Computed values

At the BEEF-vdW level, TiSnO4 (I41/amd) (with the lattice vectors of HfSnO4) (remark: without LO-TO splitting) shows a highest zone-center phonon frequency of 794 cm-1.

At the revTPSS level, HfZrSn2Se8 (P-1) (remark: doubtful: it includes the strain energy of another functional's geometry) shows an energy of mixing from ZrSnSe4 and HfSnSe4 in the C2/m structure of 0.192 meV/atom.

At the PET-OMat-S (machine-learned potential) level, Ca4Cu4SbAs3 (I4mm) (at 20 gigapascals) shows a volume of 16.8 Å³/atom.

At the WC level, IrB (P63/mmc) shows a density of states within about 0.2 eV of the Fermi level of 0.146 states/eV per atom.

According to PBEsol, W3Zn2CdGe6 (Fmmm) has a lowest optical phonon at the zone centre (negative if imaginary) of -98.88 cm⁻¹.

At the HSE06 level, RuPt2Zn (I-4m2) shows a volume of 14.3 Å³/atom.

According to PBEsol, TaRu2Cu (Fm-3m) has a bulk modulus of 258 GPa.

According to LDA, AtCl3 (Cmc21) has a calculated band gap of 1.06 eV.

At the PET-OMat-S (machine-learned potential) level, V2PdC (R3m) shows a shear modulus (Hill average) of 81.57 GPa, a Young's modulus (Hill average) of 214.0 GPa, an elastic constant C11 of 330.8 GPa, an elastic constant C12 of 104.6 GPa, an elastic constant C13 of 123.4 GPa and an elastic constant C33 of 344.4 GPa.

According to PET-OMAD-S (machine-learned potential), WAsO4 (Amm2) has a highest zone-centre vibration of the computed cell of 970.1 cm⁻¹.

At the r2SCAN+rVV10 level, VRhSb (F-43m) (at 2.5 GPa) shows a density of states within about 0.2 eV of the Fermi level of 0.684 states/eV per atom, a mean Fermi velocity of 2.003 10⁵ m/s, a spin polarisation near the Fermi level of 99.89 % and a largest spin moment on one atom of 1.236 μB.

At the LDA level, Cs2ZnF5 (P4/mmm) (+1% (001) biaxial strain) (remark: without LO-TO splitting) shows a highest zone-center phonon frequency of 461 cm-1.